Q: What does r²SCAN+rVV10 give for the band of the Si-O stretch of OH bonded to Si (mixed with the motion of the slab's own bonds; 4 modes per cell) at the reacting site after the step In-O-H* + HfCl4 → In-O-HfCl3* + HCl (earlier: InMe3 binds at O-H and loses Me as CH4, then H2O replaces the grafted group's Me with OH, releasing CH4 (twice)) on α-cristobalite SiO2(101) with 4.9 single silanols per nm² (1.6 nm² cell) (remark: such values missed their lab check in r2SCAN+rVV10; the product may have lower forms)?
A: The minimum harmonic wavenumber among the band's modes is 960 1/cm, the max. harmonic freq. in the band is 984 1/cm, the ω_harm for an E-field along the surface normal is 976 1/cm and the band position (harmonic, electric vector parallel to the surface) is 967 1/cm.

Q: What does HSE06 on r²SCAN+rVV10 geometries give for Pca2₁ HfO2 with 3.12% Be on cation sites, compensated by vacancies on 1.56% of O sites ((111) thin film, -2% epitaxial strain, one Hf31BeO63 SQS supercell, lowest unconstrained path found for ferroelectric switching of 32 f.u.) (remark: not checked against measurements)?
A: The ferroelectric switching barrier is 36.4 meV per formula unit.

Q: What does r²SCAN+rVV10 give for a C atom (bonded to 3 H and C; one of 6 alike) of intact adsorbed SiH2(NHtBu)2 on bare monoclinic ZrO2(-111) (coverage 0.75 per nm²)?
A: The d_C-H is 1.09 Å, the bonded C–C distance is 1.53 Å and the height above the topmost non-hydrogen atom of the adsorbate-free surface is 2.6 Å.

Q: What does r²SCAN ΔSCF on r²SCAN+rVV10 geometries give for a surface Ir atom (bonded to 9 Ir, and to Hf of the adsorbate; 0.1 Å above the adsorbate-free surface's top heavy atom; one of 2 alike) beside intact adsorbed HfCp(NMe2)3 on bare (111)-oriented iridium surface (at a coverage of 0.98/nm²) (remark: its lab check passed, but had no case like this; partly dissociated, with a bond stretched by over 18%)?
A: The EB(Ir 4f7/2) (EF = 0, calibrated to one experimental line) is 60.29 eV, the ΔEB(Ir 4f7/2) relative to the substrate line is -0.52 eV, the Ir 4f7/2 initial-state shift vs. the substrate line is -0.64 eV and the screening component of the substrate-referenced iridium 4f7/2 binding-energy shift is 0.12 eV.

Q: What does optB88-vdW//rev-vdW-DF2 give for the reaction CuI* + Zn* → ZnI* + Cu* on Cu(111) (remark: this method puts whole depositions too far uphill; an adsorbate has partly split)?
A: The reaction energy for separately adsorbed reactants and products is 0.11 eV.

Q: What does r²SCAN with semicore states give for a Zn atom (bonded to 4 O at 1.87 to 2.15 Å) in amorphous In-Ga-Zn-O (In:Ga:Zn = 2:3:1) (pristine, quenched model 8) (remark: such values missed their lab check; a learned potential made the glass)?
A: The QCC C_Q for Zn-67 is 34.3 MHz.

Task: estimate the r2SCAN meta-GGA result for As on Ga's site next to a vacancy of Ga in zinc-blende GaAs (space group F-43m) (net spin 1 μB at charge 0 and 0 μB at charge -1) (remark: depends on the cell's size; such values missed their lab check).
Answer: structural relaxation energy of the q = 0 state from the atomic positions of the q = -1 state 0.07 eV, S (q = 0, from the q = -1 geometry) 5.2, effective mode energy in charge state 0, one-dimensional 0/-1 configuration coordinate 12 meV, structural relaxation energy of the q = -1 state from the atomic positions of the q = 0 state 0.09 eV, S (q = -1, from the q = 0 geometry) 6.2 and effective mode energy in charge state -1, one-dimensional 0/-1 configuration coordinate 14 meV

Q: What does RPBE//r²SCAN+rVV10 give for the reaction N-H* + ScCp3 → N-Sc(C5H5)2* + CpH (first ligand exchange) on β-Si3N4(0001) with 6.0 NH2 and 6.0 NH per nm² (1.50 nm² cell) (remark: not checked against measurements)?
A: The ΔE from infinitely separated reactants to infinitely separated products is 0.76 eV, the ΔE from infinitely separated reactants to infinitely separated products for the best of the sites tested is 0.67 eV, the energy of the adsorbed products relative to the separated reactants, prior to desorption is 0.99 eV and the energy of desorption of the volatile reaction product is -0.24 eV.

Task: estimate the r2SCAN meta-GGA result for InAlP2 (P-4m2) with C on 12.5% of the Al sites (1.4×10²¹ cm⁻³) (ordered alloy, periodic array of neutral dopants, at the undoped r2SCAN lattice, site symmetry m, no spin-orbit coupling) (remark: not checked against measurements; another form is close in energy, and other methods may prefer it; the conduction band edge is ill-defined).
Answer: change in energy on doping of the lowest minority-spin level arising from the splitting of the conduction band edge -0.624 eV, spectral weight, lowest split CBM level (minority spin) 16 %, ΔE on doping, 2nd-lowest split CBM level (minority spin) -0.090 eV, minority-spin spectral weight of the second-lowest level of the split conduction band edge 8 %, shift on doping of the third-lowest level of the split conduction band edge (minority spin) 0.168 eV and percentage spectral weight of the third-lowest split CBM level, minority-spin channel 40 %

Task: estimate the DFT (PBEsol) result for Br_i diffusion in anatase TiO2 (space group I4_1/amd) (path: the lowest for long-range travel within one plane, charge -1) (remark: not checked against measurements).
Answer: lowest principal value of the elastic dipole difference, saddle point minus orientation-averaged ground state (positive = expansive) -11.0 eV, middle eigenvalue of ΔP = P_saddle − ⟨P_ground state⟩, with ⟨ ⟩ the average over orientations (positive for lattice expansion) -3.9 eV and maximum eigenvalue of the elastic dipole difference P_saddle − ⟨Pgs⟩, with ⟨ ⟩ the average over orientations (positive = expansive) 3.3 eV

Task: estimate the ωB97M-V/SMD//B3LYP-D4 result for the first transition state in the aqueous cleavage of the Si-O bond of Si(CH2OH)(OH)2-OSiH3 (a cluster model of a low-k film or a silane's monolayer) by F⁻ (3 further explicit waters, etchant at 1 mol/L, associative path; at this point: Si-F forms).
Answer: Wiberg index of the scissile Si–O bond to the leaving group 0.63, IAO charge on the central Si atom 1.78 e, IAO charge on the leaving O -1.03 e and Si-F Wiberg bond order (forming bond) 0.23

Task: estimate the r²SCAN+rVV10//rev-vdW-DF2 result for the reaction MoCl5* → MoCl4* + Cl* on Si-terminated tetragonal MoSi2(112) precovered with 6.5 CH3 per nm² (lateral cell area: 1.24 nm²) (remark: the same calculation in rev-vdW-DF2 missed its lab check on clean surfaces' barriers; the layer has a lower arrangement that the search missed; the surface itself rearranges; may include a further rebuilding of the surface; it binds differently on the clean surface).
Answer: change in transition-state energy from the clean surface, with both energies relative to the gas 2.71 eV

Task: estimate the r²SCAN+rVV10 result for a loss peak (mostly the umbrella of CH3 bonded to three Mo) in the infrared difference spectrum (after less before, reacting groups only, field normal to the surface, 20 cm-1 line width) of the step Me* + H* → CH4 (earlier: CH4 dissociates at a bond to H) on Mo(110) with no preadsorbed species (A_cell = 1.1 nm²) (remark: such values missed their lab check in r2SCAN+rVV10; the product may have lower forms).
Answer: harmonic frequency 1253 1/cm

Task: estimate the PBEsol at r²SCAN's lattice result for a complex of Mg replacing Si and vanadium replacing Si in 4H-SiC (space group P6_3mc) (4H polytype, charge -1, Cs symmetry, local vibrational mode: the 3rd highest of 5, mostly of atoms other than the defect's Mg, in a phonon gap) (remark: its lab check passed, but had no case like this; the structure may be metastable in r2SCAN).
Answer: harmonic vibrational frequency 694 1/cm

Task: estimate the B3LYP-D4/C-PCM with no outer waters result for the [ZnBr2(H2O)2] species in an aqueous medium (tetrahedral, S = 0).
Answer: highest harmonic frequency 3807 1/cm

Q: What does HSE06 on r²SCAN geometries give for MgZnO2 (Pmc21) with Nb replacing 6.25% of the Zn atoms, i.e. 1.3×10²¹ Nb atoms per cm³ (ordered alloy supercell, periodic charge-neutral doping, pristine r2SCAN lattice constants, SOC not included) (remark: not checked against measurements)?
A: The band velocity renormalization v/v_undoped at the Fermi surface (corrected for Brillouin-zone folding) is 1, the spectral weight retained by the unfolded band at EF is 94 %, the Nb band character at EF is 2.7 % and the band weight on replaced host atom (undoped, at FS) is 1.9 %.

Q: What does r2SCAN meta-GGA give for an O atom (bonded to 2 Ga and 2 Zn; 3.98 Å from the defect) at an O vacancy (charge +2; the missing O was bonded to 2 Ga and 1 Zn; nearest metals Ga at 2.1 Å, Zn at 2.1 Å, Ga at 2.5 Å, Zn at 2.8 Å and Ga at 3.1 Å) in non-crystalline Ga-Zn oxide of metal composition Ga:Zn = 2:1 (remark: not checked against measurements; a learned potential made the glass; includes a lasting rearrangement of the glass; without the cell's charged background, about 0.2 eV higher per unit of positive charge; with the core hole its sign may differ)?
A: The initial-state ΔBE(O 1s) vs. the O mean in the defect-free film is -0.40 eV and the O 1s binding energy shift in the initial-state approximation, relative to the same atom without the defect is -0.01 eV.

Q: What does r2SCAN meta-GGA give for a regular Si-Si bond with added H and Cl near the interface of Si4O5N2 on Si(001) (1.0 Å into the Si from interface 1) (remark: one site in one model; the defect moves or rebonds away from this site; this method missed its lab check)?
A: The Si–H interatomic distance, q = 0 is 1.487 Å, the harmonic wavenumber of the Si-H stretching vibration for charge state 0 is 2180 1/cm, the anharmonic Si-H stretch wavenumber, charge state 0 is 2113 1/cm, the harmonic Si–deuterium stretch wavenumber, q = 0 is 1569 1/cm and the ν_anh(Si-D), charge 0 is 1533 1/cm.

Q: What does transition-state theory with Eckart tunneling on CCSD(T)//ωB97X-D3(BJ) give for the gas-phase abstraction pathway from SiCl(CH3)3 + NH2 to SiCl(CH2)(CH3)2 + NH3 (remark: this method's rates of abstraction were about tenfold off measurements)?
A: The log10 k_HPL at 100 °C (k in cm³/molecule/s) is -17.2, the log10 k_HPL at 200 °C (k in cm³/molecule/s) is -16.5, the log10 k_HPL at 300 °C (k in cm³/molecule/s) is -15.9 and the log10 k_HPL at 400 °C (k in cm³/molecule/s) is -15.4.

Task: estimate the r²SCAN+rVV10 result for a gain peak (mostly the antisymmetric C-H stretch of CH3 bonded to N) in the infrared difference spectrum (after less before, reacting groups only, field normal to the surface, 20 cm-1 line width) of the step Hf(NEtMe)4 → Hf(NEtMe)3* + NEtMe* on adsorbate-free Ge(100) with tilted dimers in a p(2×2) arrangement (A_cell = 1.3 nm²) (remark: the product may have lower forms).
Answer: harmonic frequency 3045 1/cm

Q: What does r2SCAN meta-GGA give for an In atom (bonded to 4 O and 1 H; to 6 O without the defect; 2.00 Å from the defect) at interstitial H (charge -1; as H on metal; nearest metals In at 1.8 Å, In at 2.0 Å, Ga at 2.4 Å, Ga at 3.3 Å and Ga at 3.6 Å) in non-crystalline In-Ga oxide of metal composition In:Ga = 2:1 (remark: such values missed their lab check, which had only other elements; a learned potential made the glass; usually not the lowest form at this charge)?
A: The C_Q (e²qQ/h) of ¹¹⁵In is -307 MHz and the asymmetry parameter of the nuclear quadrupole interaction is 0.27.

Task: estimate the ωB97X-D3(BJ) result for the gas-phase proton-transfer reaction RuOClF3 + HCl → RuOCl2F2 + HF.
Answer: r(Ru–Cl) for the bond formed in the first product 2.21 Å, Mayer bond order of the new Ru-Cl bond in the first product 1.05, q_Ru (Hirshfeld, product 1) 0.84 e, newly formed H–F bond distance in product 2 0.93 Å and Mayer bond order of the new H-F bond in the second product 0.97

Q: What does rev-vdW-DF2 give for gaseous CuTi2(OiPr)9Cl (from the solid, SG P-1, 2 formula units in the primitive cell)?
A: The electric dipole moment is 6.29 D, the average length of the Cu–Cl bonds is 2.171 Å, the average length of the Ti–O bonds is 1.992 Å, the average length of the Cu–O bonds is 2.115 Å, the mean bridged Cu-Ti distance is 2.970 Å and the average Ti-Ti separation across bridges is 3.061 Å.

Task: estimate the r²SCAN on HSE06 geometries result for a La–H defect pair (La_Hf–H_i) in ordered Hf0.5Zr0.5O2 (space group Pc) (polar orthorhombic phase, Hf and Zr in alternate (001) planes, charge -1, spin 1/2, about C1 symmetry, nucleus: Hf with 7 O at 2.07 to 2.20 Å, 3.39 Å from the atom with the most spin) (remark: hardly checked against measurements for such a metal; this charge is never the stable one; the isotropic part lacks core polarization).
Answer: ¹⁷⁷Hf isotropic hyperfine parameter a_iso -9.78 MHz and ¹⁷⁷Hf anisotropic hyperfine parameter b (A∥ = a + 2b) 1.50 MHz